{"formula": "[Cd(C6H5O7)(H2O)5]⁻(aq)", "case": "capped trigonal prismatic, singlet, ligand bound by 1 alcohol OH and 1 carboxyl O, protonated at coordinated alcohol O; ligand, in any protonation state: citrate", "xc": "B3LYP-D4/C-PCM with no outer waters", "bond length r(Cd–O) to the ligand's carboxyl group [angstrom]": 2.294, "bond length from Cd to the ligand's alcohol OH [Å]": 2.453, "d_min(Cd–OH2) [angstrom]": 2.385, "longest Cd–O(H2O) bond [angstrom]": 2.456}